Calculated properties

We ran SCAN+rVV10 on MgSc2Sn2 [P4/mbm] and found that its calculated bandgap energy is 0.0 eV.